MACE-MPA-0 (machine-learned potential) run on (10-10) rhombohedral Mo3Co3Al2 surface (R32), 8.0 Å film finished: surface energy = 2.19 J/m²
r2SCAN+D3(BJ)-ATM run on (100) tetragonal K2RuCl4Br2 surface (I4/mmm), 10.4 Å film finished: surface energy = 0.16 J/m²
DFT-HSE06 run on (110) tetragonal MgSc3Ni2 surface (P4/mmm), 8.9 Å film (remark: doubtful: it includes the strain energy of another functional's geometry) finished: surface energy = 1.20 J/m²
DFT-PBEsol run on (0001) trigonal Ti6Bi2N surface (P-3m1), 4.8 Å film finished: surface energy = 1.52 J/m²
PET-OMAD-S (machine-learned potential) run on LaCuIn3 (I4mm), (100) surface, 6.8 Å film finished: surface energy = 0.82 J/m²
PET-OMAD-S (machine-learned potential) run on (11-20) hexagonal ordered Ba0.75Sr0.25 surface (P-6m2), 4.3 Å film finished: surface energy = 0.30 J/m²
DFT-HSE06 run on (100) tetragonal RuCuAl4 surface (P4/nbm), 11.9 Å film (remark: doubtful: it includes the strain energy of another functional's geometry) finished: surface energy = 1.73 J/m²
DFT-HSE06 run on (110) cubic MgYPdAu surface (F-43m), 7.2 Å film (remark: doubtful: it includes the strain energy of another functional's geometry) finished: surface energy = 0.99 J/m²
DFT-r2SCAN run on (110) tetragonal PdAuIn2 surface (P4/mmm), 7.0 Å film finished: surface energy = 0.60 J/m²
DFT-PBEsol run on CoNi2Se4 (C2/m), (010) surface, 9.0 Å film finished: surface energy = 0.63 J/m²
DFT-r2SCAN run on (100) monoclinic La3Ni7Cu2 surface (C2/m), 4.1 Å film finished: surface energy = 1.32 J/m²
GAM run on (100) tetragonal Sr4PbS5 surface (I4/mmm), 8.4 Å film finished: surface energy = 0.68 J/m²
HISS run on (100) tetragonal RaBe2P2 surface (I4/mmm), 9.4 Å film (remark: doubtful: it includes the strain energy of another functional's geometry) finished: surface energy = 0.91 J/m²
r2SCAN+SOC run on (010) orthorhombic TiPtSi2 surface (Pmn2_1), 5.6 Å film (remark: doubtful: it includes the strain energy of another functional's geometry) finished: surface energy = 1.45 J/m²
SevenNet-l3i5 (machine-learned potential) run on (110) cubic MgRuNiAl surface (F-43m), 12.6 Å film finished: surface energy = 1.47 J/m²
r2SCAN+SOC run on (11-20) hexagonal LaPtBi surface (P6_3mc), 7.1 Å film (remark: doubtful: it includes the strain energy of another functional's geometry) finished: surface energy = 0.96 J/m²